r2SCAN on HSE06 geometries run on hexagonal BN, N on the B site complexed with an Al-on-B substitution, at the measured lattice, charge +1, spin 1/2, about C1 symmetry, nucleus: B with 3 N at 1.43 to 1.48 Å, 2.47 Å from the atom with the most spin finished: quadrupole coupling eQVzz/h of ¹¹B = 3.47 MHz, net spin on the atom (in its Voronoi cell) = 0.010 electrons